First-principles data

r²SCAN run on intermetallic Ru4Ir5 (#139), neutral V_Ru center, Ru-rich environment, 27 atoms per supercell (remark: doubtful) finished: ΔEf = 2.59 eV
PBEsol+SOC run on intermetallic Ti2Nb, film, in (001) orientation,, thickness ≈ 13 Å, Hf substituted for the outermost Ti finished: density of states within about 0.2 eV of the Fermi energy = 1.565 states/eV per atom
GGA-PBEsol run on IrPt2CuAl8 (C222), neutral Pt vacancy (next to 8 Al and 2 Ir), 36-atom cell finished: density of states within about 0.4 eV of the Fermi energy = 0.407 states/eV per atom
r²SCAN+SOC run on Ba6FO5 (#12) finished: density of states within about 0.4 eV of the Fermi energy = 0.182 states/eV per atom